| Formula | Symmetry | System | Functional | Remark | Result |
|---|---|---|---|---|---|
| Bi4Sc4Se8TeS3 | Pm | on the lattice of Bi4As4Se8TeS3 | r2SCAN+D3(BJ) | doubtful | me* 1.14 m₀ |
| C7H10O5 | #4 | at 1.5 GPa | GLLB-SC | - | me* 4.59 m₀ |
| WPtNi6 intermetallic | #123 | - | AM05 | - | electronic DOS in a window of about ±0.2 eV centered on the Fermi energy 0.779 states/eV per atom |
| Sr3Au2Sn3Pb intermetallic | #2 | P1 configuration, 0% heteroatomic pairs | HSEsol | - | calculated Eg 0.0 eV |
| yttrium molybdenum oxide (Y2Mo2O7) | #227 | at 10 GPa | HSE06 | - | magnetization M 0.4 μB per atom |
| C6N6S3 | P21 | at 2 GPa | HSE06+D3 | - | me* 1.22 m₀ |
| sodium tantalum vanadium sulfide (Na2TaVS4) | #174 | - | MACE-MPA-0 (machine-learned potential) | - | transverse elastic wave velocity in the polycrystal 2.935 km s⁻¹; Debye temperature (elastic) 371.4 K |
| Rb2MgIBr3 | #71 | at 6 GPa | r2SCAN | - | cell volume per atom 31 Å³ per atom |
| LiCu2AgZrSe4 | #111 | +3% [001]/[100] shear strain | HSE06 | - | calculated direct gap Eg,dir 2.688 eV; strain energy 1.050 meV atom⁻¹; stress in shear 0.475 GPa |
| HfZrO4 (hafnium zirconate) | #88 | under biaxial strain of +1% in the (001) plane | HSE06@PBE | - | calculated Eg 6.1 eV |
| B2 ruthenium monoaluminide | - | under biaxial strain of -1.6% in the (110) plane | HSE06 | - | electronic DOS in a window of about ±0.2 eV centered on the Fermi energy 0.602 states/eV per atom; mean Fermi speed 6.911 10⁵ m/s; strain energy 9.748 meV atom⁻¹; average of the two in-plane principal stresses (tension taken as positive) -7.585 GPa |
| Ti3Ru2Ga3 intermetallic | #189 | - | HSE06 | - | calculated Eg 0.0 eV |